With r2SCAN+rVV10, we obtain for a (001)-oriented Cu1 In1 Si1 Te4 surface (space group I-4) (remark: may be polar) a γ_surf of 0.60 J/m².
Calculations on the (102) surface of P2TeSe2 (space group C2/m) with r2SCAN+rVV10 yield a γ_surf of 0.22 J/m².